HSE12s run on Nb3Mo2WC2N4 (Cm, #8) finished: theoretical band gap = 0.0 eV
r2SCAN meta-GGA run on C4H8N3O4P (P1, #1), pressurized to 3 GPa finished: theoretical band gap = 3.7 eV
B1WC run on Sr4MgO5 (I4/m) finished: theoretical band gap = 4.9 eV
HSE06 hybrid DFT run on BaRhO6I (P312), at 15 GPa (remark: doubtful: two programs disagree under PBEsol) finished: theoretical band gap = 4.1 eV
DD-r2SCANH run on HgZn3S4 (R3m, #160) finished: theoretical band gap = 2.2 eV
HSE06 hybrid DFT run on AgH2OCl (Pmma, #51), biaxially strained by +2% in the (001) plane finished: theoretical band gap = 3.0 eV
HSE06 hybrid DFT run on WAs2 (C2/m), +1.6% biaxial strain in the (001) plane finished: theoretical band gap = 0.0 eV
HSE06 hybrid DFT run on TaVMo (Imma, #74), shear strain of +3.6% between the [010] and [001] directions finished: theoretical band gap = 0.0 eV
GW (G0W0@r2SCAN) run on Sr3MoO6 (C2/m, #12), [010] axis strained by -2.25%, remaining dimensions unchanged finished: theoretical band gap = 3.9 eV
HSE06 hybrid DFT run on In4MnPd5 (P4/mmm, #123) (remark: not the ground state) finished: theoretical band gap = 0.0 eV
GW (G0W0@r2SCAN) run on AgInOS (P2_1/c, #14), in the AgGaOS lattice finished: theoretical band gap = 1.5 eV
PBEsol+DMFT run on γ′-TaCo3, shear strain of +1.5% between the [001] and [110] directions finished: theoretical band gap = 0.0 eV